{"formula": "the gas-phase dissociative ionization e⁻ + SeCl(NHMe) → SeCl + NHMe⁺ (rearranged) + 2 e⁻", "xc": "r2SCAN-D4//ωB97X-D3(BJ)", "remark": "not checked against measurements", "0 K thermochemical threshold energy [eV]": 8.55}
{"formula": "gas-phase dissociative ionization e⁻ + GaCl2(dmae) → GaCl2⁺ + dmae + 2 e⁻", "case": "dmae: 2-dimethylaminoethoxo", "xc": "B2GP-PLYP-D3(BJ)//ωB97X-D3(BJ)", "remark": "not checked against measurements", "0 K thermochemical threshold energy [eV]": 13.13}
{"formula": "gas-phase ion-pair formation e⁻ + 2-C4F6 → CF3CC⁻ + CF3⁺ + e⁻", "case": "parent molecule: hexafluoro-2-butyne", "xc": "PBE0-D3(BJ)//ωB97X-D3(BJ)", "remark": "not checked against measurements", "0 K thermochemical threshold energy [eV]": 10.41}
{"formula": "the gas-phase ion-pair formation e⁻ + CoF(CO) → Co(CO)⁺ + F⁻ + e⁻", "xc": "PBE0-D3(BJ)//ωB97X-D3(BJ)", "remark": "not checked against measurements", "0 K thermochemical threshold energy [eV]": 9.06}
{"formula": "gas-phase dissociative ionization e⁻ + MnCp(NH2) → Mn(NH2)⁺ + Cp + 2 e⁻", "xc": "r2SCAN-D4//ωB97X-D3(BJ)", "remark": "not checked against measurements", "0 K thermochemical threshold energy [eV]": 10.30}
{"formula": "the gas-phase dissociative electron attachment e⁻ + ZrCl3(OAc) → ZrCl3⁻ + OAc", "xc": "B2GP-PLYP-D3(BJ)//ωB97X-D3(BJ)", "remark": "not checked against measurements; a ground state's spin is unsure; spin-contaminated", "0 K thermochemical threshold energy [eV]": 4.07}
{"formula": "the gas-phase dissociative ionization e⁻ + PH2 → PH⁺ + H + 2 e⁻", "xc": "PBE0-D3(BJ)//ωB97X-D3(BJ)", "remark": "not checked against measurements", "0 K thermochemical threshold energy [eV]": 13.45}
{"formula": "electron-attachment-induced fragmentation of vapor-phase ClO2F into ClOF⁻ and neutral O", "xc": "PBE0-D3(BJ)//ωB97X-D3(BJ)", "remark": "not checked against measurements", "0 K thermochemical threshold energy [eV]": 0.12}
{"formula": "H⁻ production by DEA to gas-phase TiH3(SH) with TiH2(SH) as the neutral fragment", "xc": "B2GP-PLYP-D3(BJ)//ωB97X-D3(BJ)", "remark": "not checked against measurements", "0 K thermochemical threshold energy [eV]": 1.80}
{"formula": "electron-induced dipolar dissociation (DD) of an isolated NbF molecule into Nb⁺ and F⁻", "xc": "B2GP-PLYP-D3(BJ)//ωB97X-D3(BJ)", "remark": "not checked against measurements; an atom's spin-orbit lowering may be too small", "0 K thermochemical threshold energy [eV]": 9.20}
{"formula": "the gas-phase dissociative electron attachment e⁻ + B(NMe2) → B⁻ + NMe2", "xc": "B2GP-PLYP-D3(BJ)//ωB97X-D3(BJ)", "remark": "not checked against measurements", "0 K thermochemical threshold energy [eV]": 4.91}
{"formula": "gas-phase dissociative ionization e⁻ + GeH2Me2 → GeHMe2 + H⁺ + 2 e⁻", "xc": "B2GP-PLYP-D3(BJ)//ωB97X-D3(BJ)", "remark": "not checked against measurements", "0 K thermochemical threshold energy [eV]": 17.13}
{"formula": "O⁻ + RhBr⁺ ion-pair channel of gas-phase RhOBr under electron impact", "xc": "B2GP-PLYP-D3(BJ)//ωB97X-D3(BJ)", "remark": "not checked against measurements", "0 K thermochemical threshold energy [eV]": 11.40}
{"formula": "the gas-phase dissociative electron attachment e⁻ + C6F12O → (CF3)2CFCO⁻ (as loosely held pieces) + C2F5", "case": "parent molecule: perfluoro(2-methyl-3-pentanone)", "xc": "B2GP-PLYP-D3(BJ)//ωB97X-D3(BJ)", "remark": "not checked against measurements", "0 K thermochemical threshold energy [eV]": 0.65}
{"formula": "Br⁻ production by DEA to gas-phase GaCl2Br with GaCl2 as the neutral fragment", "xc": "ωB97M-V//ωB97X-D3(BJ)", "remark": "not checked against measurements", "0 K thermochemical threshold energy [eV]": 0.23}
{"formula": "gas-phase dissociative ionization e⁻ + AlMe(NHtBu) → AlMe⁺ + NHtBu + 2 e⁻", "xc": "PBE0-D3(BJ)//ωB97X-D3(BJ)", "remark": "not checked against measurements", "0 K thermochemical threshold energy [eV]": 10.39}